Calculated properties

Ni impurity in the Σ19 (116)[1-10] symmetric tilt boundary of bcc molybdenum, occupying Mo lattice sites, 3.27 solutes per nm² / r2SCAN + Landauer transport (remark: this method missed its lab check on pure metals' clean boundaries; may not be converged) / additional specific resistance due to the solute: -0.104 fΩ m² / area-specific resistance: 0.747 fΩ m² / mean probability of electron backscattering at the interface: 48.0 % / G/A (Landauer): 0.6433 ×10¹⁵ S/m²
O solutes at the symmetric Σ11 (332)[1-10] tilt boundary in fcc Cu, interstitially segregated, 0.83 solute atoms per square nanometre / PBEsol + Landauer transport (remark: the same calculation in r2SCAN missed its lab check on pure metals' clean boundaries; may not be converged) / additional specific resistance due to the solute: 0.084 fΩ m² / area-specific resistance: 0.265 fΩ m² / mean probability of electron backscattering at the interface: 22.9 % / G/A (Landauer): 0.8647 ×10¹⁵ S/m²
O interstitial solute at the 64° (8 -9 1 12)/(3 2 -5 -18) asymmetric GB in hcp-Ru, position 64 in the MLIP stability order of 159 sites (most stable = 1), coverage of 0.8 solute atoms per nm² / LAK + Landauer transport (remark: the same calculation in r2SCAN missed its lab check on pure metals' clean boundaries) / additional specific resistance due to the solute: -0.006 fΩ m² / area-specific resistance: 0.693 fΩ m² / R̄ (incident from (8 -9 1 12) grain): 53.6 % / R̄ (incident from (3 2 -5 -18) grain): 55.5 % / G/A (Landauer): 0.7874 ×10¹⁵ S/m²